At the DFT-HSE06 level, a neutral In vacancy (site 3 of 3) in In3Ga4AsSb6 in P1 (28-atom cell) shows a computed E_LUMO − E_HOMO of 0.000 eV.